According to PBEsol, the (11-20) surface of RuPt [P-6m2] (5.5 Å film) has a work function of 5.0 eV. According to optB86b-vdW, fluorite-type platinum dialuminide(110) (10.4 Å film) has a work function of 4.7 eV. According to r²SCAN, Sr$_{2}$Pt$_{2}$Cd(100) [Immm] (4.5 Å film) has a work function of 3.1 eV. At the PBE level, a (111) slab of K (potassium) [Im$\bar{3}$m] (9.0 Å film) shows a work function of 2.2 eV. Experiment gives K (Im-3m) a work function of 2.22 eV (average over surfaces). According to PBE, an ultrathin sheet of WMoTe$_{4}$ [Pm] (2 layers) has a work function of 4.4 eV. According to PBE, a (100) film of Ag2NiSn (about 9 Å thick (on the ordered crystal's own axes), with Cu for the outermost Ni) has a work function of 4.6 eV. According to LDA, L11 NiCu(10$\bar{1}$0) [R$\bar{3}$m] (4.2 Å film) has a work function of 5.2 eV. According to RPBE, TaW(010) [Cmmm] (13.9 Å film) has a work function of 4.6 eV. According to vdW-DF, a (010)-oriented film of WMo$_{2}$ (about 9 Å thick ({110} on the underlying cubic axes)) has a work function of 4.4 eV. According to r²SCAN, an ultrathin sheet of HfSeTe (remark: doubtful) has a work function of 4.7 eV. At the PBEsol level, the (110) surface of SrPdPtAs2 [P4/nmm] (4.4 Å film) shows a work function of 3.8 eV. At the PBE level, AgCu$_{2}$Sn(100) [Ama2] (4.4 Å film) shows a work function of 4.3 eV. At the r²SCAN level, a (10$\bar{1}$0)-oriented film of MnSb (manganese antimonide) (about 10 Å thick, with P for the outermost Sb) shows a work function of 4.7 eV. According to PBE, rock-salt zirconium nitride(110) [Fm$\bar{3}$m] (4.9 Å film) has a work function of 3.2 eV. Experimentally, ZrN (Fm-3m) has a work function of 3.9 eV. At the PBE level, HfMoP$_{2}$(010) [Imm2] (8.6 Å film) shows a work function of 4.5 eV. According to WC, MoGeSi(110) [I4mm] (9.1 Å film) has a work function of 4.3 eV. According to LDA, hcp cadmium(10$\bar{1}$1) [P6$_{3}$/mmc] (7.1 Å film) (remark: doubtful: the cells may differ in a second way, such as a distortion that only some of them made, so their differences needn't come from the stated change) has a work function of 4.2 eV. When Cd (P63/mmc) is measured, the work function is 4 eV (photoelectric). According to LDA, C54-titanium disilicide(001) (8.6 Å film) has a work function of 3.9 eV. Experiment gives TiSi2 (Fddd) a work function of 3.95 eV. According to PBEsol, TiNbO$_{4}$(100) [I$\bar{4}$m2] (7.8 Å film) has a work function of 3.8 eV. According to LDA, MnPdTe$_{2}$(10$\bar{1}$0) [P$\bar{3}$m1] (3.6 Å film) has a work function of 4.9 eV. According to RPBE, HfNi$_{2}$Sb(10$\bar{1}$0) [P6$_{3}$/mmc] (7.3 Å film) has a work function of 3.3 eV. At the PBEsol+SOC level, ScNb(11$\bar{2}$0) [P$\bar{6}$m2] (6.1 Å film) shows a work function of 3.2 eV. At the PBEsol level, the (001) surface of MoGe2 [Pnma] (17.1 Å film) shows a work function of 4.0 eV. According to r²SCAN, MoAl$_{2}$(010) [Cmmm] (12.1 Å film) has a work function of 4.3 eV.